Li4AlGa3O8 (C2) / DFT-LDA / effective mass of electrons: 0.43 m0
AlCl3 (C2/m) / r²SCAN+D3(BJ) / effective mass of electrons: 0.96 m0